Computed values

ZnMoO4, substitutional Cd on the Zn site in a sheet, 1 in every 6 substituted / PBEsol (remark: doubtful) / CBM depth below vacuum 4.5 eV
Tl3OAt (P63/mmc), (11-20) surface, 10.8 Å film / PBEsol / CBM depth below vacuum 3.4 eV
LuTlPo2(11-20) (R-3m), 6.6 Å thick layer / PBEsol / CBM depth below vacuum 3.9 eV
Tl2HSBr(100) (P21/m), 6.0 Å thick layer / LDA / CBM depth below vacuum 3.0 eV
SbAsO3, 2D form / PBEsol / CBM depth below vacuum 2.1 eV
In2S2Se (R-3m), 2D form, 1-layer-thick film / LDA / CBM depth below vacuum 5.9 eV
CdZn2S3(10-10) (P31m), 11.7 Å thick layer / r²SCAN+D3(BJ)-ATM / CBM depth below vacuum 3.6 eV
Rb2RhCo2S4 (Fmmm), (110) surface, 9.8 Å film / LDA / CBM depth below vacuum 3.3 eV